First-principles data

H loss from cyclo[CCHCH(O)CHCHCH]* to the surface, giving cyclo[CCCH(O)CHCHCH]* + H*, on Ir(211) by harmonic transition-state theory on RPBE//rev-vdW-DF2 → base-10 logarithm of the forward reaction rate constant in s⁻¹ at 200 °C 6.4, base-10 logarithm of the forward reaction rate constant in s⁻¹ at 300 °C 7.6, base-10 logarithm of the forward reaction rate constant in s⁻¹ at 400 °C 8.5, log10(k_rev/s⁻¹) at 300 °C, per site at unit coverages 5.4
Y₃Ge₄ [Cmcm], relaxed using the r2SCAN functional, a the shortest axis and c the longest by HSE06 → resistivity–mean free path product for transport along a, constant-λ approximation 24.4 ×10⁻¹⁶ Ω m², ρ₀λ product along b (constant mean free path approximation) 39.4 ×10⁻¹⁶ Ω m², ρλ along the c axis at constant λ 27.3 ×10⁻¹⁶ Ω m², product of bulk resistivity and electron mean free path ρ0λ (constant λ, conductivity averaged over directions) 29.1 ×10⁻¹⁶ Ω m²
gaseous Si2Cl6, name: hexachlorodisilane (HCDS) by B2GP-PLYP-D3(BJ)//ωB97X-D3(BJ) → vertical ionization energy 10.58 eV, adiabatic ionization energy (AIE) 9.76 eV
Al-adatom (2 × 2) structure of the clean AlN(0001) surface, reaction SiH4(g) → SiH3* + H* (dissociative adsorption; SiH3 goes to the Al adatom and H to the Al rest atom) at an adatom and the nearest rest atom (bare Al and bare Al), cell area 1.00 nm² by HSE06-D3(BJ)//r2SCAN+rVV10 (remark: not checked against measurements; other bonds change too; the product isn't quite the equation's) → product energy relative to the isolated reactants -1.78 eV
amidinate ligand transfer to the Cu(111) surface (AlH₂(Me-amd)* → AlH₂* + Me-amd*), Me-amd: N,N'-dimethylacetamidinate by rev-vdW-DF2 (remark: DFT didn't follow the whole path; a reactant or product has no intact minimum) → Al-N bond length in the transition state (breaking bond) 3.81 angstrom, imaginary frequency of the transition state (magnitude, rigid slab) 35 cm-1, net Bader charge on the adsorbate in the activated complex 0.12 e
the gas-phase reaction MoO2Br2 + Si(OOH)(OSiH3)3 → MoO(OOSi(OSiH3)3)(OH)Br2, second reactant: a molecular model of a hydroperoxide; surface modeled: silica by PBE0-D3(BJ)//ωB97X-D3(BJ) (remark: not checked against measurements; the new group bends back onto the metal, which a surface may not allow) → reaction enthalpy ΔHr (298 K) -25.8 kJ mol⁻¹
amorphous Si₃N₄, surface groups: 4.3 NH₂/nm² + 4.3 NH/nm², reaction [C5H7O2]* + Mo(MeCp)(CO)2(NO) → [C5H7O2]Mo(MeCp)(CO)(NO)* + CO (Mo(MeCp)(CO)2(NO) = dicarbonyl(methylcyclopentadienyl)(nitrosyl)molybdenum) at a full inhibitor layer of acetylacetone (enol) (bound by Hacac + NH2* → C5H7O2* + NH3; 3.4 per nm²), less one molecule per cell,, 1.16 nm² supercell, gas pressure 10 Pa by transition-state theory on HSE06-D3(BJ)//r2SCAN+rVV10 (remark: not checked against measurements; an unconfirmed saddle; its edge-sharing tetrahedra may be unusually reactive; one patch of a glass that a learned potential made; the slab has a lower form; with estimated vibrations) → log₁₀ of the net reaction rate per surface site (s⁻¹) at 150 °C, side reactions ignored -14.7, log₁₀ of the net reaction rate per surface site (s⁻¹) at 250 °C, side reactions ignored -12.0, log₁₀ of the net reaction rate per surface site (s⁻¹) at 350 °C, side reactions ignored -10.2
ordered Hf₀.₅Zr₀.₅O₂ [Pc], Cu(Hf), polar orthorhombic phase, Hf and Zr in alternate (001) planes, charge -2, spin 1/2, about C1 symmetry, nucleus: O with 1 Cu at 2.11 Å, 2 Zr at 2.13 to 2.23 Å and 1 Hf at 2.21 Å, 2.11 Å from the atom with the most spin by r2SCAN on HSE06 geometries (remark: in a test radical the isotropic part was over 25% off the all-electron value) → isotropic part of the ¹⁷O hyperfine tensor -35.2 MHz, anisotropic ¹⁷O hyperfine coupling constant b (A∥ = a + 2b) -10.6 MHz